sulfur-containing Σ = 3 (111)[1-10] symmetrical tilt (coherent twin) boundary in face-centred cubic Rh, replacing Rh, 1.33 solute atoms per nm²; r2SCAN; shortest S-Rh distance 2.33 Å; Bader charge of the S solute -0.33 e; expansion normal to the boundary, relative to the clean one 0.02 Å